First-principles data

CH₃CH(CH₃)OH(ads) → CH₃CH(CH₃)O(ads) + H(ads) on Ru(0001) with 2.9 nm⁻² of preadsorbed trimethylenemethane, 1.02 nm² cell, tmm: trimethylenemethane / rev-vdW-DF2 (remark: this method missed its lab check on clean surfaces' barriers; it binds differently on the clean surface) / transition-state energy relative to that on the clean surface, both referenced to the gas phase: 0.81 eV
reaction HCOOH* → HCO* + OH* on Ir(111) precovered with 1.9 (MeCp) per nm², 1.61 nm² cell / RPBE//rev-vdW-DF2 (remark: the clean surface's cell may differ in width) / transition-state energy relative to that on the clean surface, both referenced to the gas phase: 0.23 eV
the reaction HCOOH* → HCO* + OH* on Mo(321) precovered with 2.4 (Cp) per nm², 1.67 nm² cell / optB88-vdW//rev-vdW-DF2 (remark: the same calculation in rev-vdW-DF2 missed its lab check on clean surfaces' barriers; the layer has a lower arrangement that the search missed; the clean surface's cell may differ in width) / transition-state energy relative to that on the clean surface, both referenced to the gas phase: -0.10 eV